a-InGaZnO4 model prepared by cooling at 3 K/ps, O atom (neighbours Ga at 1.86 Å (which has 4 O), Zn at 1.98 Å (5 O), Ga at 2.09 Å (6 O), In at 2.39 Å (3 O); 3.49 Å from the defect) at an O vacancy (charge 0; the missing O was bonded to 1 In, 1 Ga and 2 Zn; nearest metals In at 1.5 Å, Ga at 1.8 Å, Zn at 2.2 Å, Zn at 2.7 Å and Ga at 3.5 Å), 1 eV smearing, energy calibration from the experimental ZnO peak position by r2SCAN with a full core hole (remark: not checked against measurements; a learned potential made the glass; includes a lasting rearrangement of the glass) -> peak cross-section of the O K-edge absorption (1st of 2 peaks) 1.22 Mb, peak cross-section of the O K-edge absorption (2nd of 2 peaks) 0.79 Mb